Compound  Symmetry  Functional  Remark  Result
NaKSe3  Cmc2_1, #36  r2SCAN  -  total magnetic moment per atom 0.00 μB per atom
CsSn2O3F3  F-43m  HSE06  -  total magnetic moment per atom 0.00 μB per atom
LuLiO2  I4_1/amd, #141  r2SCAN  without LO-TO splitting  highest optical phonon frequency at Γ 526 cm-1
Li11N2S2  R-3m, #166  r2SCAN  -  density ρ 1.36 g cm⁻³; crystal binding energy relative to isolated atoms 2.94 eV/atom; density of states at the Fermi level 0.058 per eV per atom